DFT results

According to r2SCAN+D3(BJ), Hf3ZrTe3S2Se3 (Cm) has an energy of mixing from Hf3ZrS5Se3 and Hf3ZrTe5Se3 in the Cm structure of 4.958 meV/atom.